Simulation summary

PET-MAD, in a cluster expansion on structures that the potential relaxed and DFT didn't run on chalcopyrite BeSnAs2, pair: Be Sn finished: order–disorder temperature TOD from a cluster expansion (CE) of ML-potential energies = 1640 K, complete disordering temperature (MLIP-based cluster expansion) = 1660 K, fraction of antisite defects at 1000 K (ML potential cluster expansion) = 0.0 %, E_ord (MLIP-CE) = 86 meV atom⁻¹
PET-OMATPES, in a cluster expansion on structures that the potential relaxed and DFT didn't run on FeNi5Al2 [Pbam], pair: Al Fe finished: order–disorder temperature TOD from a cluster expansion (CE) of ML-potential energies = 770 K, fraction of antisite defects at 1000 K (ML potential cluster expansion) = 34.7 %, E_ord (MLIP-CE) = 17 meV atom⁻¹
PET-MAD, in a cluster expansion on structures that the potential relaxed and DFT didn't run on stannite-type copper cadmium tin selenide, pair: Cd Cu finished: order–disorder temperature TOD from a cluster expansion (CE) of ML-potential energies = 550 K, complete disordering temperature (MLIP-based cluster expansion) = 1940 K, fraction of antisite defects at 1000 K (ML potential cluster expansion) = 50.5 %, E_ord (MLIP-CE) = 14 meV atom⁻¹
PET-MAD, in a cluster expansion on structures that the potential relaxed and DFT didn't run on RhSbAs [P21/c], pair: As Sb finished: order–disorder temperature TOD from a cluster expansion (CE) of ML-potential energies = 1400 K, fraction of antisite defects at 1000 K (ML potential cluster expansion) = 8.1 %, E_ord (MLIP-CE) = 60 meV atom⁻¹